Task: estimate the r2SCAN meta-GGA result for the barium palladium silicide BaPd₅Si₃ (space group Cmcm, no. 63).
Answer: average net Bader charge per Ba atom 1.32 e, average net Bader charge per Pd atom -0.56 e and average net Bader charge per Si atom 0.50 e

Task: estimate the r2SCAN meta-GGA result for the W-Pt-Cu compound WPt₆Cu (space group P4/mmm, no. 123).
Answer: average net Bader charge per W atom 1.47 e, average net Bader charge per Pt atom -0.32 e and average net Bader charge per Cu atom 0.42 e

Q: What does r2SCAN meta-GGA give for the Fe-Co compound Fe₆Co (space group R3̄, no. 148)?
A: The average net Bader charge per Fe atom is 0.03 e and the average net Bader charge per Co atom is -0.20 e.

Task: estimate the r²SCAN+rVV10 result for RbTl2F3 (space group Pmc21).
Answer: average net Bader charge per Rb atom 0.89 e, average net Bader charge per Tl atom 0.76 e and average net Bader charge per F atom -0.81 e

Task: estimate the r2SCAN meta-GGA result for the Mg-Ta-Pd compound Mg₄TaPd₅ (space group P4/mmm, no. 123).
Answer: average net Bader charge per Mg atom 1.57 e, average net Bader charge per Ta atom 1.09 e and average net Bader charge per Pd atom -1.48 e

Q: What does r2SCAN meta-GGA give for the sodium ytterbium fluoride NaYb₂F₇ (space group Cmm2, no. 35)?
A: The average net Bader charge per Na atom is 0.92 e, the average net Bader charge per Yb atom is 2.36 e and the average net Bader charge per F atom is -0.81 e.

Task: estimate the r²SCAN+U result for Ag3Cu2PuO6 (space group C2/m).
Answer: average net Bader charge per Ag atom 0.54 e, average net Bader charge per Cu atom 1.19 e, average net Bader charge per Pu atom 2.54 e and average net Bader charge per O atom -1.09 e

Task: estimate the r²SCAN+rVV10 result for Rb2KOBr (space group P4/mmm).
Answer: average net Bader charge per Rb atom 0.79 e, average net Bader charge per K atom 0.80 e, average net Bader charge per O atom -1.52 e and average net Bader charge per Br atom -0.85 e

Task: estimate the r²SCAN+rVV10 result for Cu2MoS4 (space group P-42m).
Answer: average net Bader charge per Cu atom 0.53 e, average net Bader charge per Mo atom 1.48 e and average net Bader charge per S atom -0.64 e

Q: What does r²SCAN+rVV10 give for the strontium lanthanum antimonide Sr₃LaSb₃ (space group Cc, no. 9)?
A: The average net Bader charge per Sr atom is 1.37 e, the average net Bader charge per La atom is 1.55 e and the average net Bader charge per Sb atom is -1.89 e.

Task: estimate the r²SCAN+rVV10 result for TeClF₃ (space group P4₁, no. 76).
Answer: average net Bader charge per Te atom 2.57 e, average net Bader charge per Cl atom -0.44 e and average net Bader charge per F atom -0.71 e

Task: estimate the r2SCAN meta-GGA result for the strontium lead tin oxide Sr₂PbSnO₆ (space group P2₁/c, no. 14).
Answer: average net Bader charge per Sr atom 1.63 e, average net Bader charge per Pb atom 2.14 e, average net Bader charge per Sn atom 2.55 e and average net Bader charge per O atom -1.32 e

Q: What does r2SCAN meta-GGA give for the Mg-In-Sn compound MgIn₂Sn₂ (space group P4/mbm, no. 127)?
A: The average net Bader charge per Mg atom is 1.41 e, the average net Bader charge per In atom is 0.06 e and the average net Bader charge per Sn atom is -0.76 e.

Task: estimate the r²SCAN+rVV10 result for C9H10ClFO2S (space group P-1).
Answer: average net Bader charge per C atom 0.09 e, average net Bader charge per H atom 0.14 e, average net Bader charge per O atom -1.27 e, average net Bader charge per S atom 1.31 e, average net Bader charge per Cl atom -0.30 e and average net Bader charge per F atom -0.69 e

Q: What does r2SCAN meta-GGA give for cesium scandium molybdate (CsScMo₂O₈) (space group P3̄m1, no. 164)?
A: The average net Bader charge per Cs atom is 0.91 e, the average net Bader charge per Sc atom is 2.20 e, the average net Bader charge per Mo atom is 2.73 e and the average net Bader charge per O atom is -1.07 e.

Task: estimate the r²SCAN+rVV10 result for Ra₂TeS (space group R3̄m, no. 166).
Answer: average net Bader charge per Ra atom 1.47 e, average net Bader charge per Te atom -1.43 e and average net Bader charge per S atom -1.51 e